First-principles data

Compound & Case & Method & Remark & Log10 of the backward rate constant in s⁻¹ (300 °C, per site at unit coverages) \\
\hline
*RhCl(CO)2 → *Rh(CO)2 + *Cl over Rh(111) & - & harmonic transition-state theory on RPBE//rev-vdW-DF2 & a ligand is bound by another atom than usual & 10.7 \\
reaction SiH2SiH2* → 2 SiH2* on Ni-terminated δ-Ni2Si(100) (axes b < a < c) precovered with 13.4 Si per nm² & slab cell with a surface area of 1.05 nm² & harmonic transition-state theory on rev-vdW-DF2 & this method missed its lab check on clean surfaces' barriers; the barrier may be too high, as the path starts above the reactants' lowest state; the saddle has no imaginary mode on a rigid slab & 3.8 \\